Na₃VTe₄ [R3m, no. 160]
functional: HSE06
computed band gap: 0.87 eV

Ta₄WSe₁₀, ultrathin sheet
functional: vdW-DF-cx
work function: 5.42 eV

Cd₄TeSe₃ [P-43m, no. 215]
functional: r²SCAN
mean electron mass: 0.09 m_e

CoPtNiAl [Cm, no. 8], iron-on-aluminum substitution, 1-in-9 replacement
functional: PBEsol
density of states within about 0.4 eV of the Fermi level: 1.097 states/eV per atom
spin polarisation near the Fermi level: -48.33 %
net spin moment of the cell: 18.98 μB
largest spin moment on one atom: 2.350 μB

BaAu2SnSe4 [I222]
functional: PET-OMat-S (machine-learned potential)
shear modulus (Hill average): 7.99 GPa
Young's modulus (Hill average): 21.65 GPa
highest zone-centre vibration of the computed cell: 218.1 cm⁻¹
Poisson's ratio (Hill average): 0.355
longitudinal speed of sound in a polycrystal: 2.327 km/s
transverse speed of sound in a polycrystal: 1.104 km/s

CaTiGeO₅ [C2/c, no. 15], indium-on-titanium substitution, 1-in-4 replacement
functional: PBEsol
substitution energy: 6.91 eV

BaUSi₂O₈ [Cmcm, no. 63], indium-on-silicon substitution, 1-in-4 replacement
functional: PBEsol+U
net spin moment of the cell: 0.993 μB
largest spin moment on one atom: 0.199 μB

Ru₄PdSi₅ [P4/mmm, no. 123], (101) slab, film 11.4 angstroms in thickness
functional: LDA
work function: 5.06 eV

Ti₂Ru₃Ga [P-3m1, no. 164], neutral antisite titanium on the ruthenium sublattice (next to 1 Ga, 6 Ru and 7 Ti), cell size N_atoms = 36
functional: r²SCAN
remark: doubtful: the result may have an error that comes from the set-up or the analysis
mean outward shift of the defect site's first shell of neighbours: 0.020 Å

Sr₂PdAuIn₄ [Amm2, no. 38], (010) slab, film 6.8 angstroms in thickness
functional: MACE-MPA-0 (machine-learned potential)
surface energy: 0.67 J/m2

LaIn₂Sn [P4/mmm, no. 123], barium-on-lanthanum substitution, 1-in-8 replacement
functional: r²SCAN
substitution energy: 1.02 eV

CoSeS [P2₁3, no. 198], (001) slab, film 8.3 angstroms in thickness
functional: v2-sregTM
work function: 4.78 eV